First-principles data

According to PW91, WZnF₆ (R3̄, rhombohedral) has a DOS within ~0.2 eV of EF of 1.721 states/eV per atom.
At the DFT-PBEsol level, Zr₂HfO₆ (C2, monoclinic) (under uniaxial strain of -1.2% in the [100] direction) shows a cell volume per atom of 25 Å³/atom.
At the DFT-r2SCAN level, WTiNb₂O₈ (Cm, monoclinic) shows a cell volume per atom of 13 Å³/atom.
According to EAM (force field), Al₃TiCo₄ (Im3̄m, cubic) has a lowest optical-branch frequency at the BZ center (negative for an imaginary mode) of -61.71 1/cm.